TiSSe in P2/m, in the HfSSe lattice by DFT (PBE) (remark: doubtful) -> density of states within about 0.2 eV of the Fermi level 0.175 states/eV per atom
InAgLa₂Sb₄ in P4̄m2, at 6 GPa by r2SCAN meta-GGA -> density of states within about 0.2 eV of the Fermi level 0.438 states/eV per atom
PbSi₂CGe₂ in Imm2 by DFT (PBE) -> density of states within about 0.2 eV of the Fermi level 0.378 states/eV per atom
MoWTa in Fmm2 by DFT (PBEsol) -> density of states within about 0.2 eV of the Fermi level 0.463 states/eV per atom, mean Fermi velocity 7.964 10⁵ m/s